DFT results

According to PBEsol ΔSCF on r2SCAN+rVV10 geometries, a Cl atom (in Cl3Zr; bonded to Zr; one of 2 alike) of the adsorbed product of the step O-H* + ZrCl4 → O-ZrCl3* + HCl on amorphous HfO2 with 6.7 OH groups/nm² (adsorption density 0.84 nm⁻²) (remark: its lab check passed, but had no case like this; one small patch, and a learned potential made the glass; the product may have lower forms) has an E_B(Cl 2p3/2) (adsorbate-free surface E_vac = 0, calibrated to one experimental line) of 203.05 eV.